First-principles data

tetragonal AlCu2LaSi [P4/nmm, #129] / r2SCAN meta-GGA / plasma frequency ωp: 4.88 eV / rms electron group velocity at EF: 6.11 ×10⁵ m/s / ρλ: 14.2 ×10⁻¹⁶ Ω m² / smallest principal plasma frequency: 4.47 eV / highest plasma frequency ωp in any direction: 5.08 eV / ρλ product along the best axis: 13.1 ×10⁻¹⁶ Ω m²
orthorhombic Ni4SrC2 [Cmmm, #65] / r2SCAN meta-GGA / plasma frequency ωp: 3.30 eV / rms electron group velocity at EF: 3.93 ×10⁵ m/s / ρλ: 18.6 ×10⁻¹⁶ Ω m² / smallest principal plasma frequency: 2.22 eV / highest plasma frequency ωp in any direction: 4.16 eV / ρλ product along the best axis: 11.8 ×10⁻¹⁶ Ω m²
orthorhombic Ga2PtCa [Cmcm, #63] / r2SCAN meta-GGA / plasma frequency ωp: 5.25 eV / rms electron group velocity at EF: 7.09 ×10⁵ m/s / ρλ: 13.3 ×10⁻¹⁶ Ω m² / smallest principal plasma frequency: 4.21 eV / highest plasma frequency ωp in any direction: 5.84 eV / ρλ product along the best axis: 10.8 ×10⁻¹⁶ Ω m²
V2W5Mo [Pbam] / r2SCAN meta-GGA / plasma frequency ωp: 6.20 eV / rms electron group velocity at EF: 7.75 ×10⁵ m/s / ρλ: 10.8 ×10⁻¹⁶ Ω m² / smallest principal plasma frequency: 5.87 eV / highest plasma frequency ωp in any direction: 6.40 eV / ρλ product along the best axis: 10.2 ×10⁻¹⁶ Ω m²